First-principles data

Q: What does r2SCAN+D3(BJ)-ATM give for a neutral Ta-on-La antisite in Sr2LaTaO6 (space group P21/c) (40-atom cell) (remark: doubtful: the moment doesn't fit the electron count, so bands are partly filled on this k-mesh)?
A: The total spin magnetic moment of the cell is 0.889 Bohr magnetons and the maximum local spin moment is 0.368 Bohr magnetons.

Task: estimate the r2SCAN result for v_O⁰ (site 3 of 5) in Ni2VPO7 (space group Cm) (supercell of 33 atoms).
Answer: total spin magnetic moment of the cell 12 Bohr magnetons and maximum local spin moment 1.692 Bohr magnetons

Task: estimate the r2SCAN+D3(BJ)-ATM result for In_Ti in Ba2ZrTiO6 (space group Fm-3m) (1 out of 4) (remark: doubtful: the cell isn't fully relaxed).
Answer: total spin magnetic moment of the cell 0.987 Bohr magnetons and maximum local spin moment 0.066 Bohr magnetons

Q: What does r2SCAN give for a neutral V vacancy in RbVBr3 (space group P63/mmc) (30-atom cell)?
A: The total spin magnetic moment of the cell is 13 Bohr magnetons and the maximum local spin moment is 2.487 Bohr magnetons.

Q: What does PBEsol+SOC give for Fe_Mg⁰ in MgFeAlO4 (space group Imma) (supercell of 28 atoms)?
A: The total spin magnetic moment of the cell is 3.995 Bohr magnetons, the maximum local spin moment is 3.861 Bohr magnetons and the magnitude of the largest atomic orbital magnetic moment is 0.111 Bohr magnetons.

Task: estimate the rMGGAC result for Al_V⁰ in AlVO4 (space group Pnc2) (supercell of 24 atoms).
Answer: total spin magnetic moment of the cell 2 Bohr magnetons and maximum local spin moment 0.568 Bohr magnetons

Task: estimate the PBEsol result for N_O (6-fold site) in 12R-Ba4CeMn3O12 (1 out of 36) (remark: not the ground state).
Answer: total spin magnetic moment of the cell 26 Bohr magnetons and maximum local spin moment 2.339 Bohr magnetons

Q: What does r2SCAN give for Te_Sn⁰ in SnGeSeTe (space group R3m) (supercell of 28 atoms) (remark: doubtful)?
A: The total spin magnetic moment of the cell is 2 Bohr magnetons and the maximum local spin moment is 0.603 Bohr magnetons.

Task: estimate the optB88-vdW result for S_O in BaCuO6I (space group P312) (x_S = 16.7%).
Answer: total spin magnetic moment of the cell 0.000 Bohr magnetons and maximum local spin moment 0.000 Bohr magnetons

Q: What does r2SCAN give for Sn substituting for Nb in NbPO5 (space group P4/nmm) (1 in 4)?
A: The total spin magnetic moment of the cell is 1 Bohr magnetons and the maximum local spin moment is 0.606 Bohr magnetons.

Q: What does r2SCAN give for Bi_Si in wurtzite-stannite MgCu2SiSe4 (1 out of 4)?
A: The total spin magnetic moment of the cell is 1 Bohr magnetons and the maximum local spin moment is 0.112 Bohr magnetons.

Q: What does DD-RSH-CAM give for Ru_Bi in tetradymite-type Bi2Se2Te (1 out of 14)?
A: The total spin magnetic moment of the cell is 1 Bohr magnetons.

Task: estimate the AK13 result for Li17CoO18 (space group R3m) (far pair).
Answer: total spin magnetic moment of the cell 1.999 Bohr magnetons and maximum local spin moment 0.492 Bohr magnetons

Q: What does r2SCAN give for As substituting for Si in Zn2SiO4-V (space group Imma) (1 in 4)?
A: The total spin magnetic moment of the cell is 1 Bohr magnetons and the maximum local spin moment is 0.218 Bohr magnetons.

Task: estimate the TASK result for Ge_Te⁰ (site 2 of 7) in ScGeSb3Te7 (space group P3m1) (supercell of 36 atoms) (remark: doubtful).
Answer: total spin magnetic moment of the cell 0.450 Bohr magnetons and maximum local spin moment 0.040 Bohr magnetons

Q: What does PBEsol give for Re_Nb in wolframite-type ScNbO4 (x_Re = 25%)?
A: The total spin magnetic moment of the cell is 2 Bohr magnetons and the maximum local spin moment is 0.939 Bohr magnetons.